First-principles data

r2SCAN+U predicts that the (10-1) surface plane of Ca$_{2}$TaMoO$_{6}$ [P2$_{1}$/m] has an ionization potential of 3.2 eV. r2SCAN+rVV10 predicts that the (111) surface of ScB4 [P4/mbm] has a surface energy of 2.0 J/m2. r²SCAN predicts that the (110) surface of Tb2ZrAl9 [P4/mmm] has a work function of 3.8 eV. r2SCAN+rVV10 predicts that zincblende BeSe [F-43m] has a density of 4.26 g/cm³ and a cohesive energy of 4.23 eV/atom. Experiment gives it a density of 4.315 g/cm³ (sphalerite) and a cohesive energy of 725 kJ/mol (heats of formation). derived from HSE06, and from the study of doping limits (r2SCAN+rVV10, against HSE06's band edges) gives Sn$_{2}$As$_{2}$Te$_{5}$ [P-3m1] a span between the two doping limits of 0.01 eV. r2SCAN+rVV10 gives K$_{2}$PdTe$_{2}$ [Immm] a magnetic moment of 0.0 μB/atom. r²SCAN gives LaInS$_{3}$ [Pnma] a bulk modulus of 78 GPa. RPBE gives the (114) surface of Pd4Au3Al [I4/mmm] an adsorption energy of OH by RPBE of -0.19 eV, an adsorption energy of OOH by RPBE of 3.33 eV and an adsorption energy of OH less that of OOH by RPBE of -3.524 eV.